- NbTa2CN2 (P-6m2): DFT-PBEsol resistivity times mean free path, ρλ (in the basal plane) 10.46 10⁻¹⁶ Ω m², resistivity times mean free path, ρλ (along c) 37.58 10⁻¹⁶ Ω m², Poisson's ratio (Hill average) 0.232, longitudinal speed of sound in a polycrystal 7.027 km/s, transverse speed of sound in a polycrystal 4.150 km/s, elastic Debye temperature 618.7 K
- LiPd (P-6m2): DFT-PBEsol resistivity times mean free path, ρλ (in the basal plane) 7.678 10⁻¹⁶ Ω m², resistivity times mean free path, ρλ (along c) 32.19 10⁻¹⁶ Ω m²
- Hf2Au (I4/mmm): DFT-PBEsol resistivity times mean free path, ρλ (in the basal plane) 18.88 10⁻¹⁶ Ω m², resistivity times mean free path, ρλ (along c) 21.36 10⁻¹⁶ Ω m²
- gamma-TiAl, -1.5% biaxial strain in the (001) plane: DFT-PBEsol resistivity times mean free path, ρλ (in the basal plane) 7.718 10⁻¹⁶ Ω m², resistivity times mean free path, ρλ (along c) 9.605 10⁻¹⁶ Ω m², energy relative to the unstrained cell 4.028 meV/atom, mean in-plane stress, positive in tension -2.824 GPa
- alpha-Mg, +1.5% biaxial strain in the (0001) plane: DFT-PBEsol resistivity times mean free path, ρλ (in the basal plane) 9.679 10⁻¹⁶ Ω m², resistivity times mean free path, ρλ (along c) 9.155 10⁻¹⁶ Ω m², mean in-plane stress, positive in tension 1.161 GPa
- anti-NiAs-type NbN, at 8 GPa: DFT-r2SCAN resistivity times mean free path, ρλ (in the basal plane) 27.76 10⁻¹⁶ Ω m², resistivity times mean free path, ρλ (along c) 19.51 10⁻¹⁶ Ω m²
- TiRuAgCu (I-4m2): DFT-PBEsol resistivity times mean free path, ρλ (in the basal plane) 33.45 10⁻¹⁶ Ω m², resistivity times mean free path, ρλ (along c) 20.05 10⁻¹⁶ Ω m², Poisson's ratio (Hill average) 0.356
- rocksalt HfN, +3% uniaxial strain along [001]: LDA (VWN) resistivity times mean free path, ρλ (in the basal plane) 6.454 10⁻¹⁶ Ω m², resistivity times mean free path, ρλ (along c) 6.930 10⁻¹⁶ Ω m²
- MoP (P-6m2), at 6 GPa: DFT-r2SCAN resistivity times mean free path, ρλ (in the basal plane) 12.83 10⁻¹⁶ Ω m², resistivity times mean free path, ρλ (along c) 9.065 10⁻¹⁶ Ω m²
- AlB2-type LuB2 (P6/mmm): DFT-PBEsol resistivity times mean free path, ρλ (in the basal plane) 9.405 10⁻¹⁶ Ω m², resistivity times mean free path, ρλ (along c) 11.61 10⁻¹⁶ Ω m²
- IrAgCu2 (P3m1): DFT-r2SCAN resistivity times mean free path, ρλ (in the basal plane) 6.698 10⁻¹⁶ Ω m², resistivity times mean free path, ρλ (along c) 12.99 10⁻¹⁶ Ω m²
- bcc Ta, +3% biaxial strain in the (001) plane: DFT-PBE resistivity times mean free path, ρλ (in the basal plane) 4.743 10⁻¹⁶ Ω m², resistivity times mean free path, ρλ (along c) 3.956 10⁻¹⁶ Ω m², mean in-plane stress, positive in tension 5.649 GPa